Q: What does RPBE on r²SCAN geometries give for vacancy-mediated migration of Pd in WSi2 in I4/mmm, #139 (substitutional on the Si site, paired with V_Si) (remark: not checked against measurements; activation energies built on it missed their lab check)?
A: The migration barrier within the (001) plane is 0.48 eV, the upper bound on the 3D migration barrier is 2.12 eV and the peak energy of the highest impurity–vacancy exchange step, measured from the most strongly bound impurity–vacancy pair is 0.19 eV.

Q: What does HSE06 (partly with r²SCAN force constants) + T-matrix and Boltzmann transport give for a Ti dopant on a B site (TiB) in cubic BAs in F-43m, #216 (defect charge -1, 2S = 2, off-center Ti (vacancy-interstitial-like geometry), n_def = 1×10²⁰ cm⁻³, phonon-carrier scattering not included) (remark: the same calculation in r2SCAN missed its lab check on dopants that give free carriers; leaves out scattering by the defect's spin or reorientation; from a small supercell, whose images affect the defect strongly)?
A: The average phonon-defect scattering rate at 1.5 THz is 0.99 ns⁻¹, the average phonon-defect scattering rate at 2 THz is 4.2 ns⁻¹, the average phonon-defect scattering rate at 3 THz is 120 ns⁻¹, the average phonon-defect scattering rate at 4 THz is 120 ns⁻¹, the average phonon-defect scattering rate at 6 THz is 160 ns⁻¹ and the average phonon-defect scattering rate at 8 THz is 130 ns⁻¹.